DFT results

When Zr2TaBi (P4/mmm, tetragonal) is calculated with WC, the mean density of states in a window of roughly ±0.4 eV centred on E_F is 0.744 states/eV per atom.